## orthorhombic AlInS₃ in Cmc2₁
r2SCAN+rVV10 results
energy above hull (E_hull): 3 meV/atom
E_coh: 4.14 eV/atom
density: 3.55 g/cc

## tetragonal ClFeMoO₄ in P4/nmm
r2SCAN+U+rVV10 results
remark: has imaginary modes; without LO-TO splitting
highest-frequency Γ mode without LO–TO splitting: 987 cm-1

## Mn2As2O7 in C2/m
HSE06 hybrid DFT results
high-frequency dielectric constant: 3.25
real part of the refractive index: 1.80
optical birefringence: 0.029
below-gap reflectance: 0.082
electronic polarizability: 14.3 Å³ per formula unit

## luzonite-type As₄GaIn₃ in P-43m, free holes
HSE06+SOC results
peak τ-scaled power factor σS²/τ at 300 K: 7.3 ×10¹⁰ W/(m K² s)
peak τ-scaled power factor σS²/τ at 600 K: 27 ×10¹⁰ W/(m K² s)
peak τ-scaled power factor σS²/τ at 900 K: 56 ×10¹⁰ W/(m K² s)

## rhombohedral AlAsCdSe in R3m
r2SCAN+rVV10 and r2SCAN results
remark: signs depend on the cell's orientation
piezoelectric strain tensor component d15: -1.6 pC/N
piezoelectric strain tensor component d22: -0.9 pC/N
piezoelectric strain tensor component d31: -0.9 pC/N
piezoelectric strain tensor component d33: 2.4 pC/N

## cubic BaIrP in P2₁3
PBEsol+SOC results
superconducting gap Δ: 0.021 meV
London penetration length: 110 nm
coherence length ξ: 2400 nm
phonon-enhanced Sommerfeld coefficient: 3.5 mJ/(K² mol of formula units)
N(E_F) for both spins: 0.36 per eV per atom
free-carrier plasma frequency: 2.1 eV

## MnIn2Se2S2 in C2
r2SCAN+rVV10 and PBEsol+U results
k²_max (thickness-shear mode): 2.6 %
largest effective transverse piezoelectric coefficient of a clamped film: 0.31 C/m²
maximum energy harvesting figure of merit: 1.0 GPa

## orthorhombic FeLa₂O₇Sb in Imma
r2SCAN+U results
√⟨u_a²⟩ of La at 298 K: 0.070 Å
rms vibrational amplitude of La in the b direction at 298 K: 0.088 Å
square root of the c-axis mean-square displacement (MSD) of La at 298 K: 0.084 Å
√⟨u_a²⟩ of Fe at 298 K: 0.073 Å
rms vibrational amplitude of Fe in the b direction at 298 K: 0.068 Å
square root of the c-axis mean-square displacement (MSD) of Fe at 298 K: 0.068 Å

## tetragonal CsF₄Ti in P4/nmm
r2SCAN+U and HSE06 results
wavenumber of the most intense infrared band: 456 cm-1
infrared intensity I_IR of the strongest IR-active phonon: 786 km/mol
total intensity of the IR-active modes: 1984 km/mol
max. polar LO freq.: 676 cm-1

## trigonal Ge₄O₉Sr in P321
r2SCAN meta-GGA results
linear strain along a (%) per 1% increase in volume: 0.39
linear strain along c (%) per 1% increase in volume: 0.23

## orthorhombic CoRb₂S₂ in Ibam
r2SCAN+rVV10 results
phonon cut-off frequency ν_max: 319 cm-1
maximum longitudinal phonon frequency at the Gamma point: 319 cm-1
average phonon frequency: 146 cm-1
Debye temperature Θ_D based on the mean phonon frequency ⟨ω⟩: 280 K
largest frequency gap in the phonon band structure: 77 cm-1
zero-point vibrational energy: 27.2 meV/atom

## BiHfIrO6 in P-31c, at 300 K
r2SCAN meta-GGA results
50% quantile of the κ_L-weighted phonon frequency distribution: 45 cm-1
90% quantile of the κ_L-weighted phonon frequency distribution: 249 cm-1

## Na2PdS2 in Cmc21
r2SCAN meta-GGA results
main Raman peak position: 330 cm-1
percent area of the most intense Raman band: 18
absolute Raman efficiency of the dominant peak: 710 ×10⁻⁹ per cm per sr
Raman scattering efficiency dS/dΩ summed over all modes: 3900 ×10⁻⁹ per cm per sr
average electronic contribution to the dielectric constant: 6.08

## rhombohedral Br₃Re in R-3m
HSE06 hybrid DFT results
high-frequency dielectric constant: 4.81
real part of the refractive index: 2.19
optical birefringence: 0.177
below-gap reflectance: 0.140
electronic polarizability: 15.9 Å³ per formula unit

## Rb2CdCl2F2 in I4/mmm, at 300 K
r2SCAN+rVV10 results
frequency ω at which the normalized cumulative κ_L of 100 nm grains reaches 50%: 52 cm-1
frequency ω at which the normalized cumulative κ_L of 100 nm grains reaches 90%: 123 cm-1

## rhombohedral CaO₄U in R-3m, for T = 300 K
r2SCAN meta-GGA results
frequency ω at which the normalized cumulative κ_L of 100 nm grains reaches 50%: 108 cm-1
frequency ω at which the normalized cumulative κ_L of 100 nm grains reaches 90%: 375 cm-1

## monoclinic Gd₅O₁₂Ru₂ in C2/m
r2SCAN meta-GGA results
phonon cut-off frequency ν_max: 716 cm-1
average phonon frequency: 328 cm-1
Debye temperature Θ_D based on the mean phonon frequency ⟨ω⟩: 630 K
largest frequency gap in the phonon band structure: 0 cm-1
zero-point vibrational energy: 61.0 meV/atom
c_v at 298 K: 0.318 kJ/(kg K)

## orthorhombic S₃SeZr₂ in Pmn2₁
r2SCAN+rVV10 results
√⟨u_a²⟩ of S at 298 K: 0.086 Å
rms vibrational amplitude of S in the b direction at 298 K: 0.093 Å
square root of the c-axis mean-square displacement (MSD) of S at 298 K: 0.097 Å

## monoclinic B₂KO₆Sb in Cc
r2SCAN meta-GGA results
phonon free energy at 50 K: 98 meV/atom
phonon free energy at 100 K: 96 meV/atom
phonon free energy at 200 K: 88 meV/atom
phonon free energy at 298 K: 73 meV/atom
phonon free energy at 600 K: -2 meV/atom
phonon free energy at 1000 K: -151 meV/atom

## orthorhombic CdK₂Sb₂Sr in Pmc2₁
HSE06+SOC results
relaxation-time-normalized electrical conductivity of the undoped crystal at 600 K: 0.0023 ×10¹⁸ per Ω m s
relaxation-time-normalized electrical conductivity of the undoped crystal at 900 K: 0.044 ×10¹⁸ per Ω m s

## GeOF2 in Pnna, electrons
r2SCAN+SOC results
peak τ-scaled power factor σS²/τ at 300 K: 3.3 ×10¹⁰ W/(m K² s)
peak τ-scaled power factor σS²/τ at 600 K: 9.3 ×10¹⁰ W/(m K² s)
peak τ-scaled power factor σS²/τ at 900 K: 16 ×10¹⁰ W/(m K² s)

## orthorhombic BiHO₆Se₂ in Cmc2₁, free holes
HSE06+SOC results
peak τ-scaled power factor σS²/τ at 300 K: 7.9 ×10¹⁰ W/(m K² s)
peak τ-scaled power factor σS²/τ at 600 K: 13 ×10¹⁰ W/(m K² s)
peak τ-scaled power factor σS²/τ at 900 K: 15 ×10¹⁰ W/(m K² s)

## tetragonal Al₂Se₄Te in I4/m, for T = 300 K
r2SCAN+rVV10 results
50% quantile of the κ_L-weighted phonon frequency distribution: 43 cm-1
90% quantile of the κ_L-weighted phonon frequency distribution: 129 cm-1

## orthorhombic AgPS₄Zn in Pna2₁, free holes
r2SCAN+SOC results
thermopower at 900 K for a doping level of 1e+18 cm⁻³: 750 μV/K
thermopower at 900 K for a doping level of 1e+19 cm⁻³: 552 μV/K
thermopower at 900 K for a doping level of 1e+20 cm⁻³: 356 μV/K
thermopower at 900 K for a doping level of 1e+21 cm⁻³: 172 μV/K